Simulation summary

Q: What does DFT (PBEsol) give for Co₂Nb₃TaSi₄ in Cm?
A: The volume per atom is 14 Å3/atom.

Q: What does DFT-LDA give for Ti4CdSiC2 in P-6m2?
A: The volume per atom is 13 Å3/atom.

Q: What does CHGNet 0.3.0 (machine-learned potential) give for SnC in R3m?
A: The volume per atom is 16 Å3/atom.

Task: estimate the LAK result for Zr2Ta3Cr in R-3m.
Answer: volume per atom 20 Å3/atom

Q: What does DFT (PBEsol) give for FePdCu2 in I-4m2?
A: The volume per atom is 12 Å3/atom.

Task: estimate the WC result for WMg₂O₅ in Cmcm.
Answer: volume per atom 12 Å3/atom

Task: estimate the DFT (PBEsol) result for Sn₃Au₂In₂ in I4/mmm (uniaxial [010] strain of +1%).
Answer: volume per atom 23 Å3/atom

Q: What does r2SCAN-L give for ScGaIn₂N₄ in Amm2?
A: The volume per atom is 14 Å3/atom.

Task: estimate the rigid-ion Morse (force field) result for SnSr₂O₄ in Fddd.
Answer: volume per atom 18 Å3/atom

Task: estimate the HSE06 hybrid DFT result for NbHf₂AlO₈ in I4̄m2 ((001) biaxial strain, ε = -2.4%).
Answer: volume per atom 12 Å3/atom

Task: estimate the BEEF-vdW result for Al₄Hf₂Y in I4/mmm.
Answer: volume per atom 20 Å3/atom

Q: What does r2SCAN meta-GGA give for NbTaK₂O₆ in Cm (uniaxial [001] strain of +1%)?
A: The volume per atom is 13 Å3/atom.

Q: What does rVV10 give for C₅H₄N₂Se₂ in P2₁/m?
A: The volume per atom is 12 Å3/atom.

Task: estimate the DFT (PBEsol) result for RbK4AuAs2 in R-3m.
Answer: volume per atom 32 Å3/atom

Q: What does HSE12s give for Co₃Mn₂Si in P6₃/mmc?
A: The volume per atom is 14 Å3/atom.

Task: estimate the DFT (PBEsol) result for FeBaSbO₆ in P312 (AFM, alternating (101̄1) planes).
Answer: volume per atom 14 Å3/atom